PBE+D3(BJ) predicts that a 2D sheet of In6Te3Se2S has a m_e* of 0.30 m₀.